DFT results

Calculations on Co(iPr-dad)2 adsorbed on Co/Si-terminated CoSi(100) precovered with 1.9 N(CH3)2 per nm² (1.56 nm² cell, iPr-dad: 1,4-diisopropyl-1,4-diazabutadiene) with rev-vdW-DF2 yield a shortest bond from adsorbate H to surface Co of 1.81 Å, a shortest bond from adsorbate N to surface Si of 2.10 Å, a shortest bond from adsorbate C to surface Co of 2.02 Å, a longest C-C bond length within the adsorbate of 1.53 Å, a longest Co-N bond length within the adsorbate of 1.97 Å and a longest C-N bond length within the adsorbate of 1.50 Å.